Calculated properties

formula; system; functional; remark; result
rupture of the Si–O bond in the SiF2-O moiety of the SiF2O(SiH2O)2 ring (a cluster mimicking strained SiO2) by H3PO4 in aqueous medium; 3 additional explicit waters, etchant concentration 1 mol/L, associative mechanism, alternative to the lowest-energy path located; ωB97M-V/SMD//B3LYP-D4; this method missed its lab check; largest free energy barrier at 25 °C measured from the reactants or any preceding minimum 48.2 kJ/mol
HF2⁻-induced splitting of the Hf–O bond in a water-solvated hafnium silicate cluster (HfF3-OSi(OH)3); microsolvated by 3 extra waters, 1 mol/L etchant, metal binds the entering ligand first; PBE0-D3(BJ)/SMD//B3LYP-D4; "this method missed its lab check; the metal has fewer neighbors than in many solids, so may react far more easily than its film; the metal may hold too few waters; ωB97M-V's barriers on metals are below measured ones; forms with a further bridge, which can be much lower, were left out"; "largest free energy barrier at 25 °C measured from the reactants or any preceding minimum 49.1 kJ/mol; log₁₀(k_TST/s⁻¹) per bond (25 °C, [etchant] = 1 M) 4.2"
Si-Si bond-breaking attack of HF2⁻(aq) on the Si(OH)2F-SiH3 cluster model of silicon; 3 additional explicit water molecules, 1 M etchant, associative mechanism; ωB97M-V/C-PCM//B3LYP-D4; this method missed its lab check; "largest free energy barrier at 25 °C measured from the reactants or any preceding minimum 59.4 kJ/mol; log₁₀(k_TST/s⁻¹) per bond (25 °C, [etchant] = 1 M) 2.4"
B(OH)2-OSi(OH)3 + NH2O⁻ reaction in water (B–O cleavage, borosilicate glass cluster model); 3 additional explicit water molecules, 1 M etchant, associative mechanism; ωB97M-V/C-PCM//B3LYP-D4; this method missed its lab check; "largest free energy barrier at 25 °C measured from the reactants or any preceding minimum 47.2 kJ/mol; log₁₀(k_TST/s⁻¹) per bond (25 °C, [etchant] = 1 M) 4.5"
the aqueous cleavage of the Si-N bond of Si(NH2)2F-NHSiH3 (a cluster model of silicon nitride) by water (helped by NH3); 3 further explicit waters, etchant at 1 mol/L, associative path; ωB97M-V/SMD//B3LYP-D4; "this method missed its lab check; probably overstates the barrier, as another protonated group would leave first; another path, with a much lower barrier, may be taken instead; ωB97M-V's Si-N barriers are far below those from measured etch rates"; "largest free energy barrier at 25 °C measured from the reactants or any preceding minimum 51.8 kJ/mol; log₁₀(k_TST/s⁻¹) per bond (25 °C, [etchant] = 1 M) 3.7"
H3PO4-assisted hydrolysis of the Si–Si bond in the silicon cluster model Si(SiH3)2(OH)-SiH3 in aqueous solution; 3 additional explicit waters, etchant concentration 1 mol/L, associative mechanism, alternative to the lowest-energy path located; ωB97M-V/C-PCM//B3LYP-D4; "this method missed its lab check; a structure keeps a stray imaginary mode"; largest free energy barrier at 25 °C measured from the reactants or any preceding minimum 135.6 kJ/mol
the aqueous cleavage of the Si-N bond of SiH(NH2)2-NHSiH3 (a cluster model of hydrogen-rich nitride or polysilazane) by HF2⁻; 3 further explicit waters, etchant at 1 mol/L, an alternative to the lowest path found, associative path; DLPNO-CCSD(T)/CBS//B3LYP-D4 plus ωB97M-V/SMD solvation; "this method missed its lab check; ωB97M-V's Si-N barriers are far below those from measured etch rates"; largest free energy barrier at 25 °C measured from the reactants or any preceding minimum 94.2 kJ/mol
Si–H bond-breaking reaction of Si(SiH3)F2–H, a cluster model for Si, with F⁻(aq); 3 additional explicit water molecules, 1 M etchant, associative mechanism; ωB97M-V/SMD//B3LYP-D4; this method missed its lab check; "activation free energy at 25 °C (largest rise from the reactants or any earlier minimum, on or off the pathway) 92.7 kJ/mol; log₁₀(k_TST/s⁻¹) per bond (25 °C, [etchant] = 1 M) -3.4; Eyring log(k_2/M⁻¹ s⁻¹) per bond at 25 °C and infinite dilution -0.8"